First-principles data

Within r2SCAN+U, MgMn₂O₄ (Imma) (300 K) is found to have a cubic forces at classical thermal displacements percent of harmonic of 15, a four phonon percent of heat carrying phonons scattering of 3 and a tunnelling percent of conductivity of 2. ordered GaAs₀.₇₅P₀.₂₅ (P4̄3m) was studied in DFT (r2SCAN), where its energy above hull equals 5 meV/atom, its cohesive energy equals 3.39 eV/atom and its density equals 5.03 g/cm³.